Simulation summary

Compound  System  Method  Remark  Result
low-density amorphous InGaZnO4 (4.75 g/cm³)  metal with a share of the trapped electrons at an O vacancy holding one H (charge -1; with two electrons trapped on metals)  HSE06 on r2SCAN geometries  such values missed their lab check, which had only other elements; a learned potential made the glass; most sites may ionize in a larger cell; some sites aren't minima in HSE06; some sites include a lasting rearrangement of the glass; most sites are probably less stable than at charge +1  ¹¹⁵In NMR quadrupolar coupling magnitude abs(C_Q), averaged over 30 In sites 296 MHz; min. absolute ¹¹⁵In QCC (C_Q, 30 In sites) 119 MHz; ¹¹⁵In nuclear quadrupole coupling constant C_Q (absolute value, maximum over 30 indium sites) 464 MHz; ¹¹⁵In NQCC (C_Q) magnitude scatter (1σ, N = 30 In sites) 96 MHz; average absolute ¹¹⁵In quadrupole coupling constant C_Q for the 10 sites where In is bonded to 3 O 339 MHz
a-InGaZnO (In:Ga:Zn = 3:1:1)  metal with a share of the trapped electrons at an O vacancy (charge 0)  r²SCAN  such values missed their lab check, which had only other elements; a learned potential made the glass; some sites may ionize in a larger cell; some sites aren't minima in HSE06; some sites include a lasting rearrangement of the glass  ¹¹⁵In NMR quadrupolar coupling magnitude abs(C_Q), averaged over 39 In sites 227 MHz; min. absolute ¹¹⁵In QCC (C_Q, 39 In sites) 91 MHz; ¹¹⁵In nuclear quadrupole coupling constant C_Q (absolute value, maximum over 39 indium sites) 519 MHz; ¹¹⁵In NQCC (C_Q) magnitude scatter (1σ, N = 39 In sites) 95 MHz; average absolute ¹¹⁵In quadrupole coupling constant C_Q for the 6 sites where In is bonded to 3 O 303 MHz; average absolute ¹¹⁵In quadrupole coupling constant C_Q for the 24 sites where In is bonded to 4 O 224 MHz
amorphous In-Ga oxide (In:Ga = 2:1)  nearest metal to an H on metal at an O vacancy holding one H (charge -1; with two electrons trapped on metals)  r²SCAN  such values missed their lab check, which had only other elements; a learned potential made the glass; most sites may ionize in a larger cell; some sites include a lasting rearrangement of the glass; most sites are probably less stable than at charge +1  ¹¹⁵In NMR quadrupolar coupling magnitude abs(C_Q), averaged over 8 In sites 236 MHz; min. absolute ¹¹⁵In QCC (C_Q, 8 In sites) 77 MHz; ¹¹⁵In nuclear quadrupole coupling constant C_Q (absolute value, maximum over 8 indium sites) 438 MHz; ¹¹⁵In NQCC (C_Q) magnitude scatter (1σ, N = 8 In sites) 102 MHz
amorphous In-Ga-Zn oxide (In:Ga:Zn = 1:1:2)  metal with a share of the trapped electrons at interstitial H (charge -1; with two electrons trapped on metals)  r²SCAN  such values missed their lab check, which had only other elements; a learned potential made the glass; most sites may ionize in a larger cell; some sites aren't minima in HSE06; most sites include a lasting rearrangement of the glass; most sites are probably less stable than at charge +1  average absolute ¹¹⁵In quadrupole coupling constant C_Q for the 5 sites where In is bonded to 5 O 175 MHz
a-InGaZnO (In:Ga:Zn = 1:3:6)  metal with a share of the trapped electrons at an O vacancy holding one H (charge -1; with two electrons trapped on metals)  HSE06 on r2SCAN geometries  such values missed their lab check, which had only other elements; a learned potential made the glass; most sites may ionize in a larger cell; some sites aren't minima in HSE06; some sites include a lasting rearrangement of the glass; most sites are probably less stable than at charge +1  ¹¹⁵In NMR quadrupolar coupling magnitude abs(C_Q), averaged over 8 In sites 292 MHz; min. absolute ¹¹⁵In QCC (C_Q, 8 In sites) 166 MHz; ¹¹⁵In nuclear quadrupole coupling constant C_Q (absolute value, maximum over 8 indium sites) 389 MHz; ¹¹⁵In NQCC (C_Q) magnitude scatter (1σ, N = 8 In sites) 81 MHz